## adsorbate-free Mo(110), surface Mo atom (bonded to 10 Mo, and to 2 C and Ru of the adsorbate; 0.1 Å below the adsorbate-free surface's top heavy atom) beside intact adsorbed tricarbonyl(1,3-cyclohexadiene)ruthenium, 0.89 nm⁻² coverage
RPBE ΔSCF on r²SCAN+rVV10 geometries results
remark: its lab check passed, but had no case like this
Mo 3d5/2 XPS peak position on a Fermi-referenced binding-energy scale calibrated with one measured line: 227.48 eV
Mo 3d5/2 BE shift from the substrate signal: -0.42 eV